ScTaMo4 [F-43m], neutral Ta vacancy, 24-atom cell, from the pure elements
functional: PBE
defect formation enthalpy ΔHf: 4.97 eV

PbSn₂SSe₂ [P3m1], In_{Pb} defect, sublattice concentration 1/4
functional: r²SCAN
a: 4.205 Å
c lattice constant: 10.55 Å
mean distance between the dopant and its 6 nearest neighbours: 3.024 Å
per-atom volume change ΔV/V0: -1.624 %

CoNiAl₂ [P2₁]
functional: PET-OMat-S (machine-learned potential)
GH: 71.06 GPa
E_Hill: 184.7 GPa
Poisson's ratio νH in the Hill approximation: 0.300
longitudinal sound speed in the polycrystalline material: 6.520 km s⁻¹
transverse sound velocity vt of the polycrystalline aggregate: 3.487 km s⁻¹
Debye temperature from elastic constants: 503.8 K

Mo₃InTe₃ [P6₃/m]
functional: PET-OMAD-S (machine-learned potential)
volume: 24.7 A^3/atom

YScN₂ [P4/mmm], O_{N} defect (next to 4 Sc and 2 Y), sublattice concentration 1/16
functional: PBE
remark: doubtful: it includes the strain energy of another functional's geometry
substitution energy: -3.19 eV

GaBSb₂ [P3m1], neutral V_{B} defect (site 1 of 2), supercell of 32 atoms
functional: WC
density of electronic states g(E) within roughly 0.4 eV on either side of the Fermi level: 0.148 states/eV per atom

AlGa₅As₆ [P31m]
functional: PBE
enthalpy of formation: -0.36 eV atom⁻¹

InGaAsSb [P3m1], (112̄0) surface, slab thickness = 8.6 Å
functional: PBEsol
specific surface energy: 0.31 J/m²

BiSbSe₃ [Pnma], (100) surface, slab thickness = 11.6 Å
functional: WC
remark: doubtful: it includes the strain energy of another functional's geometry
specific surface energy: 0.18 J/m²

InAlP₂ [Pmc2₁]
functional: PBEsol
a: 3.996 Å
b-axis lattice constant: 6.923 Å
c lattice constant: 6.575 Å

Bi₂O₂Te [I4/mmm], P_{O} defect, 25% P-doped
functional: rSCAN
remark: doubtful
density of electronic states g(E) within roughly 0.4 eV on either side of the Fermi level: 0.380 states/eV per atom

SnSiC₂ [I4̄2d]
functional: PET-OMat-S (machine-learned potential)
remark: without LO-TO splitting
highest-frequency Γ mode without LO–TO splitting: 781 cm^-1